Calculated properties

rhombohedral SrNiCuIn [R3m, no. 160] by r²SCAN -> resistivity times mean free path along worst axis 30.6 ×10⁻¹⁶ Ω m²
La3Ag5Al6 [Pmmn] by r²SCAN -> resistivity times mean free path along worst axis 58.0 ×10⁻¹⁶ Ω m²
orthorhombic HoIrGe [Pnma, no. 62] by r²SCAN -> resistivity times mean free path along worst axis 39.0 ×10⁻¹⁶ Ω m²
hexagonal Mg5Ga [P-6m2, no. 187] by r²SCAN -> resistivity times mean free path along worst axis 12.6 ×10⁻¹⁶ Ω m²
Ni2RuRh [Cm] by r²SCAN -> resistivity times mean free path along worst axis 18.9 ×10⁻¹⁶ Ω m²
tetragonal DyRh2Ge2 [I4/mmm, no. 139] by r²SCAN -> resistivity times mean free path along worst axis 20.9 ×10⁻¹⁶ Ω m²
orthorhombic Y3Zn9Ga2 [Immm, no. 71] by r²SCAN -> resistivity times mean free path along worst axis 22.9 ×10⁻¹⁶ Ω m²
rhombohedral Ti2Ni3In2 [R-3m, no. 166] by r²SCAN -> resistivity times mean free path along worst axis 42.5 ×10⁻¹⁶ Ω m²
tetragonal VPd9Cu2 [P4/mmm, no. 123] by r²SCAN -> resistivity times mean free path along worst axis 18.7 ×10⁻¹⁶ Ω m²
orthorhombic Bi3PdO7 [C2221, no. 20] by r²SCAN -> resistivity times mean free path along worst axis 71.0 ×10⁻¹⁶ Ω m²
tetragonal TiTa2Ru5B2 [P4/mbm, no. 127] by r²SCAN -> resistivity times mean free path along worst axis 64.3 ×10⁻¹⁶ Ω m²
tetragonal ZrMnNiSi2 [I-4m2, no. 119] by r²SCAN -> resistivity times mean free path along worst axis 33.3 ×10⁻¹⁶ Ω m²
orthorhombic MgRhZn4 [Pmma, no. 51] by r²SCAN -> resistivity times mean free path along worst axis 15.3 ×10⁻¹⁶ Ω m²
SrAlSn2 [P21/m] by r²SCAN -> resistivity times mean free path along worst axis 153 ×10⁻¹⁶ Ω m²
monoclinic Mo2Rh3Pt3 [Pm, no. 6] by r²SCAN -> resistivity times mean free path along worst axis 11.9 ×10⁻¹⁶ Ω m²
CaPdGaGe2 [I4mm] by r²SCAN -> resistivity times mean free path along worst axis 21.3 ×10⁻¹⁶ Ω m²